Q: What does PET-MAD-S 1.6 (machine-learned potential) give for tetragonal Rb2HgF5 (space group No. 123)?
A: The bulk elastic modulus is 20 GPa.

Task: estimate the PBEsol result for orthorhombic PbSi2Ge3 (space group No. 44).
Answer: bulk elastic modulus 63 GPa

Q: What does PBEsol give for hexagonal Pt3B (space group No. 182)?
A: The bulk elastic modulus is 260 GPa.

Task: estimate the PBEsol result for orthorhombic Sr2TaNO3 (space group No. 63).
Answer: bulk elastic modulus 138 GPa

Task: estimate the PBEsol result for monoclinic Hf2TiVN2 (space group No. 6).
Answer: bulk elastic modulus 211 GPa

Task: estimate the PBEsol result for orthorhombic Rh2CdCu3 (space group No. 65).
Answer: bulk elastic modulus 179 GPa

Q: What does PBEsol give for cubic Sc4P3Se (space group No. 221)?
A: The bulk elastic modulus is 103 GPa.

Q: What does PBEsol give for LiScSe2 (space group R-3m)?
A: The bulk elastic modulus is 50 GPa.

Task: estimate the MACE-MPA-0 (machine-learned potential) result for trigonal CaAu2Se2 (space group No. 164).
Answer: bulk elastic modulus 40 GPa

Task: estimate the BEEF-vdW result for ScSb2S4Br (space group C2/m).
Answer: bulk elastic modulus 26 GPa

Q: What does PET-MAD-S 1.6 (machine-learned potential) give for hexagonal Sc3Cu4Si2 (space group No. 189)?
A: The bulk elastic modulus is 106 GPa.

Q: What does PBEsol give for triclinic CoRhIn2O8 (space group No. 2) (remark: doubtful)?
A: The bulk elastic modulus is 147 GPa.

Q: What does PET-MAD-S 1.6 (machine-learned potential) give for trigonal CsKHgF6 (space group No. 156)?
A: The bulk elastic modulus is 29 GPa.

Q: What does PBEsol give for tetragonal NiRh2Ga3 (space group No. 123)?
A: The bulk elastic modulus is 197 GPa.

Task: estimate the MACE-MPA-0 (machine-learned potential) result for rhombohedral LuZrN2 (space group No. 166).
Answer: bulk elastic modulus 213 GPa

Q: What does EAM (force field) give for Fe3Ni2 (space group C2/m)?
A: The bulk elastic modulus is 146 GPa.
In experiments on Fe0.60Ni0.40 (alloy, Fm-3m), the bulk modulus is 129 GPa (paramagnetic-state modulus).